Computed values

Within r²SCAN, Fe4MgB4 (P42/n) is found to have a mean Bader charge on magnesium atoms of 1.67 e, a mean Bader charge on iron atoms of 0.24 e and a mean Bader charge on boron atoms of -0.66 e. Within r²SCAN, Pt6TaY (P4/mmm) is found to have an average volume per atom of 16.4 Å^3/atom. Within r²SCAN, Ta5As4 (I4/m) is found to have a 450 nm reflectance of 45 %, a 550 nm reflectance of 48 %, a 633 nm reflectance of 50 % and a 650 nm reflectance of 51 %. Within r2SCAN+rVV10, NpCdRbTe3 (P21/m) is found to have an electron density-of-states effective mass of 0.60 m_0, a conduction-band effective DOS at room temperature of 1.2e+19 per cm³, an energy difference from the first conduction band to the next with the same spin of 0.14 eV, an opposite-spin CB edge relative to the overall CB minimum of 0.26 eV, a hole mass of 0.80 m_0 and a valence-band density-of-states effective mass of 2.6 m_0. Within r²SCAN, Ba2SnGe2 (Cmmm) is found to have a formation energy from the elements of -0.65 eV/atom. Within r²SCAN, NaBS2 (R-3c) is found to have a B/G of 3.22, a speed of sound (longitudinal) of 3.94 km s⁻¹, a transverse speed of sound of 1.85 km s⁻¹, an average sound velocity of 2.08 km s⁻¹, a Debye temperature T_D of 226 K and a κ_ph,min of 0.57 W/m·K. The Mössbauer signal from 237Np nuclei in NpRb3Cs2S6 (C2/m) was studied in r2SCAN+rVV10, where its neptunium isomer shift referenced to NpAl2 equals -47 mm/s. Within r2SCAN+rVV10, InScBa2Te5 (Cmc21) is found to have a per-atom electron population of the occupied Ba(5p) states of 6.0, a band center ε_5p − E_VBM of occupied Ba states of -13.04 eV, a per-atom electron population of the occupied Sc(3d) states of 1.6, a band center ε_3d − E_VBM of occupied Sc states of -1.81 eV, a per-atom electron population of the occupied In(5s) states of 1.1 and a band center ε_5s − E_VBM of occupied In states of -6.11 eV. Mn2SrPN2 (P21) was studied in r²SCAN, where its g(E_F) equals 0.18 per eV per atom. CsRb3K2I6 (C2/m) was studied in r2SCAN+rVV10 shifted to the HSE06 gap, where its long-wavelength index of refraction equals 1.71, its ε_inf equals 2.91, its refractive index n (λ = 589 nm) equals 1.74, its birefringence in the long-wavelength limit equals 0.001, its Δn at 589 nm equals 0.002 and its V-number equals 27. YLaSb2 (R-3m) was studied in r2SCAN+rVV10, where its single-crystal elastic constant C11 equals 107 GPa, its single-crystal elastic constant C12 equals 31.3 GPa, its single-crystal elastic constant C13 equals 45.2 GPa, its single-crystal elastic constant C33 equals 93.2 GPa, its single-crystal elastic constant C44 equals 51.5 GPa and its single-crystal elastic constant C14 equals 19.8 GPa. Within r2SCAN+U, FeSrTeO6 (P-31c) is found to have a net magnetization of 0.38 T. Within r²SCAN, Tl3Pr5 (I4/mcm) (remark: 4f levels left out) is found to have a DOS at the Fermi level (SOC included) of 0.76 per eV per atom. AlGa2Y3 (Pnma) was studied in r²SCAN, where its formation energy from the elements equals -0.62 eV/atom. Within r²SCAN, Y5Ga2Al (I4/mcm) is found to have a nearest-neighbour Ga–Ga distance of 2.65 Å, an Y–Ga nearest-neighbor distance of 3.06 Å and an Y–Al nearest-neighbor distance of 3.23 Å. AuMgCa (P-62m) was studied in r²SCAN, where its g(E_F) equals 0.51 per eV per atom.